First-principles data

formula & case & method & remark & closest Au···Au contact within the cluster [Å] & d$_{min}$(F_surf) [Å] & Bader charge transfer from the cluster to the support (positive when the cluster loses electrons) [e] & net spin magnetisation of the cluster by Hirshfeld partitioning [μB] & adhesion energy relative to the free cluster frozen in its supported geometry (positive = bound) [eV] \\
\hline
Au_3 on α-cristobalite SiO$_{2}$(101) with 4.9 F/nm² & most stable isomer lying flat on the surface & r²SCAN+rVV10 & the flat form isn't level & 2.50 & 2.66 & 0.04 & 0.9 & 0.69 \\